Computed values

K3SmDy2S6 [C2/m] by r²SCAN+rVV10 → m*_h,b 0.65 m_0, m_h* along a 0.65 m_0, hole effective mass perpendicular to the ab plane 3.6 m_0
C26H34N8NiO6S2 [P-1, No. 2] by r²SCAN+rVV10 → effective mass of holes at 5° to the b-axis 30 m_0
FrBrF4 [Immm, No. 71] by r²SCAN → m*_h,b 2.9 m_0, m_h* along a 3.5 m_0
Na3PdRh3O8 [R-3m] by r²SCAN → basal-plane hole effective mass 7.0 m_0, hole mass parallel to the c-axis 8.6 m_0
Cs2OsCl2F4 [Fmmm, No. 69] by r²SCAN+rVV10 → m_h* along a 3.1 m_0, hole mass parallel to the c-axis 3.7 m_0
C16H38I2N4O2 [P-1, No. 2] by r²SCAN+rVV10 → m*_h (∥ [10−1]) 1.6 m_0
Hg11Ga4As4Br16 [C2/m, No. 12] by r²SCAN+rVV10 → m*_h,b 2.7 m_0, m_h* along a 8.6 m_0
RbZnIn2Br5 [I4/mcm, No. 140] by r²SCAN+rVV10 → basal-plane hole effective mass 0.49 m_0, hole mass parallel to the c-axis 6.4 m_0
PdSiSe3 [C2/m] by r²SCAN+rVV10 → hole effective mass at 9 degrees from the direction perpendicular to the ab plane 0.94 m_0, hole effective mass at 9° from the a axis 1.5 m_0, m*_h,b 2.0 m_0
NaAcOCl2 [P4/nmm, No. 129] by r²SCAN → basal-plane hole effective mass 1.5 m_0
BaSr2MnS4 [Cmcm, No. 63] by r²SCAN+rVV10 → hole mass parallel to the c-axis 0.74 m_0, m_h* along a 9.7 m_0, m*_h,b 21 m_0
Tl2PtBrCl3 [Amm2, No. 38] by r²SCAN+rVV10 → m_h* along a 0.45 m_0, m*_h,b 0.69 m_0, hole mass parallel to the c-axis 0.85 m_0
HgCoPu2O8 [Cmmm, No. 65] by r²SCAN+U → m_h* along a 3.8 m_0, hole mass parallel to the c-axis 4.0 m_0
Rb3BaNi2F9 [P-3m1] by r²SCAN+U → basal-plane hole effective mass 48 m_0
RbGdMnSe3 [Cmcm] by r²SCAN+rVV10 → m*_h,b 1.7 m_0, hole mass parallel to the c-axis 4.2 m_0, m_h* along a 5.3 m_0
C11H16ClNO3 [P-1] by r²SCAN+rVV10 → hole effective mass at 5° from the a axis 2.4 m_0, hole mass 17° off the (010) normal 14 m_0
TlLaTiO4 [P4/nmm, No. 129] by r²SCAN+rVV10 → basal-plane hole effective mass 0.77 m_0, hole mass parallel to the c-axis 6.0 m_0
C8H16Cl2CuHg2N8 [P-1] by r²SCAN+rVV10 → m*_h (∥ [1−10]) 5.2 m_0
Li2GaBS4 [I-4, No. 82] by r²SCAN → basal-plane hole effective mass 0.95 m_0, hole mass parallel to the c-axis 0.57 m_0
Sr2FeSbO6 [P21/c] by r²SCAN+U → hole effective mass perpendicular to the ab plane 0.64 m_0, m_h* along a 1.3 m_0, m*_h,b 1.3 m_0
trisodium hexahydroaluminate [P2_1/c, No. 14] by r²SCAN → hole effective mass m_h* at 4° from [001] 1.2 m_0, m*_h,b 2.3 m_0, effective mass of holes at 4° to the bc-plane normal 4.5 m_0
GaCrNbO6 [P4_2nm, No. 102] by r²SCAN+U → basal-plane hole effective mass 2.3 m_0, hole mass parallel to the c-axis 4.7 m_0
YScIrO6 [P-31c, No. 163] by r²SCAN → basal-plane hole effective mass 3.5 m_0, hole mass parallel to the c-axis 4.3 m_0
TlPbI2Br [Cmcm] by r²SCAN+rVV10 → m_h* along a 0.71 m_0, m*_h,b 0.74 m_0, hole mass parallel to the c-axis 0.77 m_0